DFT results

Within r2SCAN+rVV10, a Co_Al center in Al6Ge5 (R-3c) (1 of 24 replaced) is found to have a substitution energy E_sub of 1.6 eV.
A Ta_Pt center in 1T-platinum(IV) selenide (1 of 18 replaced) was studied in SevenNet-0 (machine-learned potential) (remark: doubtful: it includes the strain energy of another functional's geometry), where its substitution energy E_sub equals -1.3 eV.
A Pt_Cu center in AuCu2InSn4 (P-3m1) (1 of 8 replaced) was studied in MACE-MPA-0 (machine-learned potential), where its substitution energy E_sub equals -1.2 eV.
Within PBEsol, a Zn_Al center (next to 6 Al, 4 Co and 4 Cu) in CoNi2Cu2Al5 (P4mm) (1 of 20 replaced) (remark: doubtful) is found to have a substitution energy E_sub of 0.6 eV.
A Ge_C center (4-fold site) in Zr2Al2Si2C5 (R-3m) (1 of 15 replaced) was studied in r2SCAN, where its substitution energy E_sub equals 4.8 eV.
Sn substituting for Al in Ag4Zn2Al (Cmmm) (1 in 4) was studied in SOGGA11 (remark: doubtful: it includes the strain energy of another functional's geometry), where its substitution energy E_sub equals 0.1 eV.
Within PET-OMat-S (machine-learned potential), a Ni_Cu center in BaCuSn (P63/mmc) (1 of 8 replaced) is found to have a substitution energy E_sub of 0.1 eV.
Within PBEsol, a Te_Br center (site 2 of 2) in Rb2TaF2Br4 (C2/m) (1 of 16 replaced) is found to have a substitution energy E_sub of 1.2 eV.
Within r2SCAN, B substituting for N (site 1 of 2) in YHf2N3 (C2/m) (1 in 15) (remark: doubtful) is found to have a substitution energy E_sub of 2.5 eV.
Ir substituting for Zn in chalcopyrite ZnGeAs2 (I-42d) (1 in 8) was studied in r2SCAN (remark: doubtful), where its substitution energy E_sub equals 1.4 eV.
Within r2SCAN, a Fe_Al center (next to 1 Al and 4 Au) in Ba2Au2Al6Si3 (I4mm) (1 of 12 replaced) is found to have a substitution energy E_sub of 1.6 eV.
Within r2SCAN+rVV10, Zn substituting for Au (12-fold site) in Au7Cu2 (P-62m) (1 in 21) (remark: doubtful: it includes the strain energy of another functional's geometry) is found to have a substitution energy E_sub of -0.6 eV.